Computed values

ordered Hf2.5Ti1.5Zn in Amm2, no. 38
functional: DFT-r2SCAN
average volume per atom: 19.2 Å3/atom

SmRh2Si2 in Fmmm
functional: DFT-r2SCAN
average volume per atom: 17.0 Å3/atom

Ir3Sn4 in P-1, no. 2
functional: DFT-PBEsol
average volume per atom: 19.8 Å3/atom

MgZn3Bi2Sb2N8 in P1, no. 1
functional: MACE-MPA-0+D3(BJ) (machine-learned potential)
remark: doubtful: it relaxed to a cell whose proportions differ from the given one's by over 8%
average volume per atom: 14.7 Å3/atom

Li6Ce2BiAs3 in Cm, no. 8
functional: PET-OMat-S (machine-learned potential)
average volume per atom: 19.9 Å3/atom

L12 Ni3Ge
functional: DFT-PBEsol
average volume per atom: 11.0 Å3/atom

BaSnRhGe2 in Fmm2, no. 42
functional: DFT-r2SCAN
average volume per atom: 23.0 Å3/atom

MgLaRhSi2 in F222, no. 22
functional: DFT-r2SCAN
average volume per atom: 18.9 Å3/atom